First-principles data

gaseous GeFCl, name: chlorofluorogermylene
functional: binary-encounter-Bethe (BEB) theory on Hartree-Fock orbitals with an ωB97M-V threshold
remark: not checked against measurements
total ionisation cross section σ$_{ion}$ for 12 eV electrons: 0.125 Å²
total ionisation cross section σ$_{ion}$ for 15 eV electrons: 0.874 Å²
total ionisation cross section σ$_{ion}$ for 20 eV electrons: 2.41 Å²
total ionisation cross section σ$_{ion}$ for 30 eV electrons: 4.67 Å²
total ionisation cross section σ$_{ion}$ for 50 eV electrons: 6.53 Å²
total ionisation cross section σ$_{ion}$ for 70 eV electrons: 6.95 Å²

the gas-phase dissociative electron attachment e⁻ + SiH3Ph → SiH3 + Ph⁻
functional: ωB97M-V//ωB97X-D3(BJ)
remark: not checked against measurements
thermodynamic threshold energy at 0 K: 3.08 eV

amorphous In2O3, O atom (bonded to 4 In at 2.12 to 2.19 Å), defect-free, quenched sample 3
functional: LAK on r2SCAN geometries
remark: such values missed their lab check; a learned potential made the glass
NQCC C_Q for ¹⁷O: 1.50 MHz

O vacancy close to the GaN(1-100)/SiO$_2$ interface, 3.5 Å from interface 2 in a-SiO$_2$, coordinated by 2 Si
functional: DFT-HSE06
remark: one site in one model; this method missed its lab check; includes rebonding
mass-weighted displacement ΔQ between charge states +2 and 0: 17.5 amu^½ Å

dissociative electron capture by gaseous RuOF to give RuO⁻ and atomic fluorine
functional: B2GP-PLYP-D3(BJ)//ωB97X-D3(BJ)
remark: not checked against measurements; a ground state's spin is unsure; spin-contaminated
thermodynamic threshold energy at 0 K: 3.49 eV

gaseous Al(OH2), name: aquaaluminium
functional: ωB97X-D3(BJ)
remark: a structure keeps a stray imaginary mode; the neutral has a lower form
ZPVE: 0.611 eV

C solute at the Σ19 (116)/[1-10] symmetrical tilt grain boundary of bcc Mo, areal solute density 1/0.61 nm⁻²
functional: DFT-PBEsol
remark: the same calculation in r2SCAN missed its lab check
segregation energy at the most stable site, relative to an interstitial site in bulk Mo (negative = favorable segregation): -2.54 eV

bare Cu(111) surface, reaction RuO4 → RuO3* + O* at a full inhibitor layer of methanethiol (bound by MeSH → CH3S* + ½ H2; 6.1 per nm²), 1.48 nm² periodic slab model
functional: r2SCAN+rVV10
atoms-in-molecules (AIM) charge of the reacting Ru atom at the transition state: 1.66 e
atoms-in-molecules (AIM) charge of the reacting O atom at the transition state: -1.05 e

hafnium zirconate [Pc, monoclinic], gold substituting for hafnium, alloy with ordered site occupancies, energetically preferred defect structure taken separately for each charge
functional: DFT-r2SCAN
remark: the supercell may bias an open shell's anisotropy; not checked against measurements
strain derivative of the formation energy in charge state 0 under tensile biaxial strain in the (001) plane: 9 meV/%
slope of defect formation energy vs. axial tensile strain, uniaxial stress in the [100] direction, q = 0: -19 meV/%

bare NiSi (010) substrate (Pnma axes, b < a, c), surface Ni atom (bonded to 4 Si, and to Cl of the adsorbate; 0.3 Å above the adsorbate-free surface's top heavy atom; one of 2 alike) beside reacted SnCl4 (split into Cl2Sn (on Ni and Si) and 2 × Cl (on Si)), adsorbed at a surface density of 0.89 × 10¹⁴ per cm²
functional: r2SCAN on r2SCAN+rVV10 geometries
remark: the thin slab distorts; the surface is metastable, as it has a lower form; other products may be lower
Ni Bader charge (ground state): -0.37 e
final-state partial charge on Ni from Bader analysis, including the charge of the core hole: 0.00 e

one Sr atom on a free-standing trigonal-prismatic (1H) TaS$_2$ monolayer missing one S atom from its upper face
functional: r2SCAN+rVV10 on rev-vdW-DF2 geometries
remark: this method missed its lab check; noisy, as this method makes the sheet falsely magnetic
ΔE$_{TS}$ for atom permeation, referenced to the gas-phase atom: 1.11 eV
energy relative to an adatom on the pristine sheet at the transition state for passing through: 6.11 eV

gaseous IrCp(C4H6), name: (butadiene)(cyclopentadienyl)iridium
functional: B2GP-PLYP-D3(BJ)//ωB97X-D3(BJ)
remark: not checked against measurements; the ion is at best metastable
adiabatic electron affinity (AEA) for forming the rearranged anion: -0.80 eV
VDE (rearranged anion): 1.32 eV

the gas-phase dissociation Rh(SiH3)(CO)3⁺ → Rh(SiH3)(CO)2⁺ + CO
functional: ωB97M-V//ωB97X-D3(BJ)
remark: not checked against measurements; far from the other functionals
D(0 K): 0.91 eV

cubic boron nitride, magnesium substituting for boron, charge -1, defect conc. 1E20 cm-3, w/o free-carrier scattering
functional: HSE06 (partly with r2SCAN force constants) + T-matrix and Boltzmann transport
remark: the same calculation in r2SCAN missed its lab check on dopants that give free carriers; the defect's scattering is probably a little low
average inverse relaxation time for phonon-defect scattering at 3 THz (force-constant change ΔK only): 0.17 ns⁻¹
average inverse relaxation time for phonon-defect scattering at 4 THz (force-constant change ΔK only): 0.56 ns⁻¹
average inverse relaxation time for phonon-defect scattering at 6 THz (force-constant change ΔK only): 3.6 ns⁻¹
average inverse relaxation time for phonon-defect scattering at 8 THz (force-constant change ΔK only): 19 ns⁻¹
average inverse relaxation time for phonon-defect scattering at 12 THz (force-constant change ΔK only): 240 ns⁻¹
average inverse relaxation time for phonon-defect scattering at 16 THz (force-constant change ΔK only): 130 ns⁻¹

gaseous IrO3⁻, triplet, anion of: iridium trioxide
functional: ωB97M-V//ωB97X-D3(BJ)
remark: the singlet is spin-contaminated, so the true gap is probably about twice this
ΔE$_{elec}$(singlet − triplet): 0.38 eV

amorphous In-Ga-Zn oxide (In:Ga:Zn = 4:1:1), O atom (bonded to 2 In and 1 Ga; 3.09 Å from the defect) at an O vacancy holding one H (charge -1; as H on metal; the missing O was bonded to 1 In and 2 Ga; nearest metals Zn at 1.7 Å, In at 1.8 Å, In at 2.3 Å, In at 2.4 Å and Ga at 3.5 Å)
functional: DFT-r2SCAN
remark: not checked against measurements; a learned potential made the glass; metals trap two of the electrons, and in HSE06 such forms are almost never as stable as charge +1; without the cell's charged background, about 0.2 eV higher per unit of positive charge; with the core hole its sign may differ
initial-state chemical shift of the O 1s binding energy from its mean in the defect-free film: -0.10 eV
initial-state O 1s core-level binding energy shift relative to the same atom in the defect-free structure: 0.34 eV

dissociation of SiI$_3$OCH(CH$_2$N(CH$_3$)$_2$)(CH$_3$)* into SiI$_2$OCH(CH$_2$N(CH$_3$)$_2$)(CH$_3$)* and I* on Si-terminated NiSi$_2$(111)
functional: harmonic transition-state theory on rev-vdW-DF2
remark: this method missed its lab check on barriers
log10 of the rate constant of the forward reaction in s⁻¹ at 200 °C: 10.9
log10 of the rate constant of the forward reaction in s⁻¹ at 300 °C: 11.3
log10 of the rate constant of the forward reaction in s⁻¹ at 400 °C: 11.6
log10 of the site-normalized backward rate constant in s⁻¹ at unit coverages, 300 °C: 0.6
log₁₀ of the surface reaction probability per collision from the gas phase at 300 °C: 0.0

the gas-phase dissociation ZrF4(SMe2) → ZrF3(SMe2) + F
functional: ωB97M-V//ωB97X-D3(BJ)
remark: not checked against measurements
bond dissociation energy D_0: 6.74 eV

AlNbRu$_2$ [Fm-3m, cubic], geometry optimized at the r²SCAN level
functional: PBEsol + Boltzmann transport with a constant mean free path
remark: not checked against measurements; it has a gap, or nearly one, in some functional, so may be no metal
Δρ$_⊥$/ρ$_0$ (orbital, averaged over three axes, Bλ = 100 T·nm): 7.2 %
Δρ$_⊥$/ρ$_0$ (orbital, averaged over three axes, Bλ = 1000 T·nm): 200 %
longitudinal orbital MR ratio [ρ(B) − ρ(0)]/ρ(0) at Bℓ = 100 T nm, three-axis mean: 2.3 %
longitudinal orbital MR ratio [ρ(B) − ρ(0)]/ρ(0) at Bℓ = 1000 T nm, three-axis mean: 22 %

bare W(110) surface, bis(dimethylamino)dimethylsilane adsorbed, 1.13 nm² periodic slab model
functional: transition-state theory on rev-vdW-DF2//r2SCAN+rVV10
remark: this method missed its lab check on desorption
Arrhenius E$_a$ for molecular desorption at 250 °C: 1.53 eV
decadic logarithm of the molecular desorption rate constant in s⁻¹ at 150 °C: 2.7
decadic logarithm of the molecular desorption rate constant in s⁻¹ at 250 °C: 6.2
decadic logarithm of the molecular desorption rate constant in s⁻¹ at 350 °C: 8.5
decadic logarithm of the molecular desorption rate constant in s⁻¹ at 450 °C: 10.2

hydroxylated monoclinic HfO$_2$(-111) with 2.3 terminal and 2.3 bridging OH/nm², reaction O-H* + HfBr4 → O-HfBr3* + HBr (first ligand exchange), 1.31 nm² simulation cell
functional: r2SCAN+rVV10
remark: this method missed its lab check on barriers; a lower path may exist; other bonds change too
ΔE‡ (from the adsorbed state): 0.79 eV
saddle-point energy relative to the separated reactants: -2.04 eV
barrier for the back reaction out of an intermediate: 1.16 eV
energetic span δE, max(E$_j$ − E$_i$) with state j after state i, desorption included: 1.31 eV

amorphous In-Zn-O with In:Zn = 2:1, In atom (bonded to 6 O; 2.60 Å from the defect) at an O vacancy (charge +2; the missing O was bonded to 3 In and 1 Zn; nearest metals Zn at 1.9 Å, In at 2.3 Å, In at 2.6 Å, In at 2.7 Å and In at 3.2 Å)
functional: DFT-r2SCAN
remark: not checked against measurements; a learned potential made the glass; without the cell's charged background, about 0.2 eV higher per unit of positive charge; with the core hole its sign may differ
initial-state chemical shift of the In 1s binding energy from its mean in the defect-free film: -0.11 eV
initial-state In 1s core-level binding energy shift relative to the same atom in the defect-free structure: -0.08 eV

wurtzite GaN co-doped with Zn (4.17% of cation sites) and Ta (2.08% of cation sites), zero pressure, one Ga$_{45}$Zn$_2$TaN$_{48}$ SQS, single-domain state
functional: r2SCAN+rVV10
clamped-ion piezoelectric coefficient e33: -0.89 C/m²
e33^int: 1.71 C/m²
clamped-ion elastic modulus C33: 457 GPa

amorphous phase of InGaZnO$_4$ (270 K/ps quench), H atom (neighbours Ga at 1.67 Å (which has 4 O), Ga at 1.73 Å (3 O); nearest O at 2.56 and 2.62 Å) at an O vacancy holding one H (charge -1; as H on metal; the missing O was bonded to 1 In and 2 Ga; nearest metals Ga at 1.7 Å, Ga at 1.8 Å, In at 2.5 Å, Ga at 3.4 Å and Zn at 3.4 Å)
functional: DFT-r2SCAN
remark: such values missed their lab check, which had only other elements; a learned potential made the glass; metals trap two of the electrons, and in HSE06 such forms are almost never as stable as charge +1; includes a lasting rearrangement of the glass
²H quadrupolar coupling constant (C_Q): 0.100 MHz
asymmetry parameter of the nuclear quadrupole interaction: 0.04

NiAl [Pm-3m], free-standing 3.04 nm thick (110) film, 15 atomic layers, with 8.6 F atoms/nm² adsorbed in an ordered layer on the top face, 300 K, current along [001]
functional: DFT-r2SCAN
remark: not checked against measurements
ballistic conductance normalised to width: 33.2 G₀/nm
G$_{ballistic}$/A: 0.848 ×10¹⁵ S/m²
bulk-normalized ballistic conductance per area: 0.859
fraction of bulk conductivity at the same constant scattering time: 0.694
G$_{bal}$/G$_{bal}$,clean along the same crystal direction: 0.900

AlBr adsorbed on the (110) facet of Al$_3$Ti with Al as the terminating layer
functional: detailed balance with unit sticking on RPBE//rev-vdW-DF2
remark: the same calculation in rev-vdW-DF2 missed its lab check on binding energies
log10 of the rate constant for desorption in s⁻¹ at 200 °C: -2.5
log10 of the rate constant for desorption in s⁻¹ at 300 °C: 0.7
log10 of the rate constant for desorption in s⁻¹ at 400 °C: 2.9

gas-phase ligand-exchange intermediate (reactants YCl$_3$ + BH$_3$, products YHCl$_2$ + BH$_2$Cl), in the singlet state, with the new bonds and those yet to be cleaved
functional: ωB97M-V//ωB97X-D3(BJ)
remark: not checked against measurements
H$_{rel}$ (298 K, separated reactants as zero): -116.3 kJ/mol

trisilicon tetranitride, primary N recoil, β-Si$_3$N$_4$ lattice, site on a triad axis, 3-fold coordinated by Si, cell size 182 atoms, temperature 0 K, knock-on misaligned from [11-20] by ca. 3° and aimed 22° off a bonded neighbour, N atom at a lateral offset of 0.2 Å and a forward distance of 4.8 Å, one event with 32.6 eV imparted to the struck atom
functional: RPBE on r2SCAN geometries
remark: not checked against measurements
stored defect energy after relaxation: 8.87 eV

A15 GaMo$_3$ [Pm-3n, cubic], geometry optimized at the r²SCAN level
functional: HSE06 + Boltzmann transport with a constant mean free path
remark: the same calculation in r2SCAN missed its lab check
n$_H$(295 K) from the magnitude of the mean Hall coefficient: 2.80 ×10²² cm⁻³
295 K Hall mobility per nm of MFP: 1.71 cm² V⁻¹ s⁻¹

polar orthorhombic (Pca2_1) Hf$_{0.5}$Zr$_{0.5}$O$_2$, Al on 6.25% of cation sites, Y on 6.25% of cation sites, compensating O vacancies on 3.12% of O sites, fully relaxed (zero stress), one Hf$_{14}$Zr$_{14}$Al$_2$Y$_2$O$_{62}$ SQS realization, single ferroelectric domain, Voigt axes 1 ∥ long lattice vector and 3 ∥ P counted from fluorite
functional: r2SCAN+rVV10
clamped-ion piezoelectric coefficient e33: 0.56 C/m²
e33^int: -2.40 C/m²
clamped-ion elastic modulus C33: 434 GPa

gas-phase reaction SiCl(CH3)3 → Si(CH2)(CH3)2 + HCl
functional: transition-state theory on CCSD(T)//PBE0-D3(BJ) with Lindemann falloff
remark: the same calculation in ωB97M-V missed its lab check on main-group rates; the saddle lies below the separated products
base-10 logarithm of the reaction rate constant in s⁻¹ at 300 °C in N$_2$ at 100 Pa: -14.8

amorphous In-Ga-O with In:Ga = 3:1, O atom (bonded to 3 In; 3.46 Å from the defect) at an O vacancy (charge +2; the missing O was bonded to 3 In; nearest metals In at 2.3 Å, In at 2.4 Å, In at 2.5 Å, In at 2.8 Å and Ga at 3.7 Å)
functional: LAK on r2SCAN geometries
remark: such values missed their lab check; a learned potential made the glass
NQCC C_Q for ¹⁷O: 4.44 MHz